At the PBEsol on r2SCAN geometries level, the intrinsic SF on (111) in CdS (cadmium sulfide) (F-43m, No. 216) shows a fault energy per unit area of -6.9 mJ/m².
According to PBEsol on r2SCAN geometries, the stacking fault in the (110) plane of MoSi2 (molybdenum silicide) (I4/mmm, No. 139) (displacement vector 1/4[1-11]) (remark: the same calculation in r2SCAN missed its lab check) has a fault energy per unit area of 291 mJ/m².